Computed values

| formula | space group | system | method | result |
|---|---|---|---|---|
| (001)-oriented PtPd2Sr2 surface | Immm, orthorhombic | - | DFT (r2SCAN) | surface energy γ 0.8 J/m2 |
| Os2Y2O7 | Fd-3m, cubic | - | DFT (r2SCAN) | volume 12 Å3/atom |
| V8Hf3CuO24 | P-1, triclinic | - | hybrid DFT (HSE06) | theoretical energy gap 2.4 eV |
| K2CdH4 | Pnma | - | DFT (r2SCAN) | magnetic moment 0.0 μB per atom |
| SiAsSe | Pnna | - | HSE06+D3 | ΔE_f -0.3 eV per atom |
| TlRu2P2 | I4/mmm, tetragonal | face: (0 0 1) | DFT (r2SCAN) | proportion of the equilibrium crystal habit covered by {001} faces 77 % |
| ZnCdHg2S4 | P-4, tetragonal | - | DD-r²SCANH with spin-orbit coupling | theoretical energy gap 1.3 eV |
| Al3Ni5Mn4 | P3m1, trigonal | - | DFT (r2SCAN) | theoretical energy gap 0.0 eV |